| compound | case | theory | remark | result |
|---|---|---|---|---|
| CF2 on amorphous Al2O3 bearing 7.2 nm⁻² F | undissociated, 0.90 molecules/nm² | r²SCAN+rVV10 | one small patch, and a learned potential made the glass; the surface is metastable, as it has a lower form; at best metastable, as a reacted form is lower in r2SCAN+rVV10 | surface distortion energy 0.24 eV; distortion energy of the adsorbate, E_dist,ads 0.06 eV; interaction energy of adsorbate and substrate frozen in their adsorbed geometries -1.43 eV; nonlocal dispersion contribution to the adsorption energy -0.13 eV; adsorption ΔZPE 0.08 eV; highest harmonic ν̃ of the adsorbate 1348 1/cm |
| ZnEt2 adsorbed on hydroxylated monoclinic HfO2(-111), with 2.3 terminal OH, 2.3 bridging OH and 2.3 H2O per nm² | undissociated, 0.76 molecules/nm² | r²SCAN+rVV10 | - | surface distortion energy 0.34 eV; distortion energy of the adsorbate, E_dist,ads 0.33 eV; interaction energy of adsorbate and substrate frozen in their adsorbed geometries -1.73 eV; nonlocal dispersion contribution to the adsorption energy -0.53 eV |
| GaMe3 adsorbed on TiN(111), with a full layer of NH in the places of the next N | undissociated, 1.08 molecules/nm² | r²SCAN+rVV10 | an idealized termination | surface distortion energy 0.04 eV; distortion energy of the adsorbate, E_dist,ads 0.04 eV; interaction energy of adsorbate and substrate frozen in their adsorbed geometries -0.69 eV; nonlocal dispersion contribution to the adsorption energy -0.39 eV |
| Ru(EtCp)2 adsorbed on bare cubic TaN(100), distorted | undissociated, 0.65 molecules/nm² | r²SCAN+rVV10 | the thin slab distorts; the surface is metastable, as it has a lower form | surface distortion energy 0.04 eV; distortion energy of the adsorbate, E_dist,ads 0.02 eV; interaction energy of adsorbate and substrate frozen in their adsorbed geometries -1.23 eV; nonlocal dispersion contribution to the adsorption energy -0.75 eV |
| ZnEt2 adsorbed on bare GaN(10-10) | undissociated, 0.55 molecules/nm² | r²SCAN+rVV10 | at best metastable, as a reacted form is lower in r2SCAN+rVV10 | surface distortion energy 0.25 eV; distortion energy of the adsorbate, E_dist,ads 0.75 eV; interaction energy of adsorbate and substrate frozen in their adsorbed geometries -2.63 eV; nonlocal dispersion contribution to the adsorption energy -0.47 eV |
| H2O/SrO-terminated tetragonal SrTiO3(001) (clean) | undissociated, 0.83 molecules/nm² | r²SCAN+rVV10 | the real surface's reconstruction is left out; at best metastable, as a reacted form is lower in r2SCAN+rVV10 | surface distortion energy 0.13 eV; distortion energy of the adsorbate, E_dist,ads 0.26 eV; interaction energy of adsorbate and substrate frozen in their adsorbed geometries -1.52 eV; nonlocal dispersion contribution to the adsorption energy -0.12 eV; adsorption ΔZPE 0.08 eV; highest harmonic ν̃ of the adsorbate 2631 1/cm |
| Si(nPr)(OMe)3 adsorbed on Ru(0001), with a full layer of H in fcc hollows | coverage 0.63 per nm², intact | r²SCAN+rVV10 | - | surface distortion energy 0.01 eV; distortion energy of the adsorbate, E_dist,ads 0.07 eV; interaction energy of adsorbate and substrate frozen in their adsorbed geometries -0.92 eV; nonlocal dispersion contribution to the adsorption energy -0.68 eV |
| InMe3 adsorbed on bare monoclinic ZrO2(-111) | undissociated, 0.75 molecules/nm² | r²SCAN+rVV10 | - | surface distortion energy 0.28 eV; distortion energy of the adsorbate, E_dist,ads 0.39 eV; interaction energy of adsorbate and substrate frozen in their adsorbed geometries -2.18 eV; nonlocal dispersion contribution to the adsorption energy -0.44 eV |
| hexafluorobutadiene adsorbed on bare Co(0001) | coverage 1.19 per nm², intact | r²SCAN+rVV10 | - | surface distortion energy 0.31 eV; distortion energy of the adsorbate, E_dist,ads 2.81 eV; interaction energy of adsorbate and substrate frozen in their adsorbed geometries -4.79 eV; nonlocal dispersion contribution to the adsorption energy -0.70 eV |
| SiMe3(OEt) adsorbed on Si(100)-(2×1), with one H on each dimer atom | undissociated, 0.85 molecules/nm² | r²SCAN+rVV10 | - | surface distortion energy 0.00 eV; distortion energy of the adsorbate, E_dist,ads 0.01 eV; interaction energy of adsorbate and substrate frozen in their adsorbed geometries -0.39 eV; nonlocal dispersion contribution to the adsorption energy -0.33 eV |
| AlMe2Cl adsorbed on bare bixbyite In2O3(111) | undissociated, 0.56 molecules/nm² | r²SCAN+rVV10 | - | surface distortion energy 0.44 eV; distortion energy of the adsorbate, E_dist,ads 1.07 eV; interaction energy of adsorbate and substrate frozen in their adsorbed geometries -4.61 eV; nonlocal dispersion contribution to the adsorption energy -0.39 eV |
| SiCl4 adsorbed on β-Si3N4(0001) with 6.0 F and 6.0 NH per nm² | coverage 0.67 per nm², intact | r²SCAN+rVV10 | - | surface distortion energy 0.00 eV; distortion energy of the adsorbate, E_dist,ads 0.00 eV; interaction energy of adsorbate and substrate frozen in their adsorbed geometries -0.39 eV; nonlocal dispersion contribution to the adsorption energy -0.27 eV; adsorption ΔZPE 0.01 eV; highest harmonic ν̃ of the adsorbate 615 1/cm |